Task: estimate the HSE12s result for orthorhombic Al2Ga3Sb3Se3 in Pmm2, orthorhombic (remark: doubtful: it includes the strain energy of another functional's geometry).
Answer: enthalpy of mixing ΔH_mix from the Pmm2 end members Al5Sb3Se3 and Ga5Sb3Se3 19.52 meV atom⁻¹

Q: What does MS2 give for orthorhombic AlGa4Sb3Se3 in Pmm2, orthorhombic (remark: doubtful: it includes the strain energy of another functional's geometry)?
A: The enthalpy of mixing ΔH_mix from the Pmm2 end members Al5Sb3Se3 and Ga5Sb3Se3 is 27.46 meV atom⁻¹.